* diamond-cubic germanium (Fd-3m, No. 227), substitutional Tc impurity, in its lowest form at each charge: HSE06 (remark: a charge isn't stable at this strain) (0/-1) transition level above the valence band maximum under +2% biaxial (001) in-plane strain, for the lowest-energy orientation -0.046 eV